DFT results

Crystal & Symmetry & System & Method & Remark & Result \\
\hline
ordered Cd$_{0.2}$Zn$_{0.8}$S$_{0.4}$Se$_{0.6}$ & Imm2, orthorhombic & -3% (100) biaxial strain & PBEsol+D3(BJ) & - & hole mass (harmonic mean over directions) 0.289 m_e; energy relative to the unstrained cell 13.50 meV/atom; mean in-plane stress, positive in tension -3.350 GPa \\
Ruddlesden-Popper Sr2TiO4 & I4/mmm & +1.5% shear strain between [110] and [001] & SOGGA11 & doubtful & hole mass (harmonic mean over directions) 1.815 m_e \\
Ba3RhC3N3 & P63/m & - & r²SCAN & - & hole mass (harmonic mean over directions) 1.409 m_e \\
Ag$_3$InP$_2$O$_8$ & C2/m, monoclinic & +3% (001) biaxial strain & AK13 & - & hole mass (harmonic mean over directions) 2.545 m_e \\
C$_8$H$_8$N$_2$O$_2$ & C2/c, monoclinic & P = 3 GPa & r2SCAN+D4 & doubtful & hole mass (harmonic mean over directions) 2.453 m_e \\
Tl$_3$WO$_3$F$_3$ & R3, rhombohedral & P = 8 GPa & PBEsol & - & hole mass (harmonic mean over directions) 1.427 m_e \\
C$_2$N$_2$O$_6$S$_2$ & C2/c, monoclinic & P = 6 GPa & HSE06+D3(BJ) & doubtful & hole mass (harmonic mean over directions) 4.933 m_e \\
SrPb$_2$Te$_3$ & P-3m1, trigonal & - & LDA & - & hole mass (harmonic mean over directions) 0.196 m_e; shear modulus (Hill average) 25.92 GPa; Young's modulus (Hill average) 65.46 GPa; elastic constant C11 78.29 GPa; elastic constant C12 21.51 GPa \\
montroydite (HgO) & - & +0.75% [100] uniaxial strain & r2SCAN+D3(BJ) & doubtful & hole mass (harmonic mean over directions) 1.242 m_e \\
ordered Sr$_{0.5}$Ca$_{0.5}$F$_2$ & P4/mmm, tetragonal & - & HSE06 & doubtful & hole mass (harmonic mean over directions) 3.193 m_e \\
C38H52N2Te2 & P-1 & - & r2SCAN+D4 & - & hole mass (harmonic mean over directions) 2.553 m_e \\
C6H4F8N2O6 & P-1 & at 0.5 GPa & r2SCAN+D3(BJ) & doubtful & hole mass (harmonic mean over directions) 4.828 m_e \\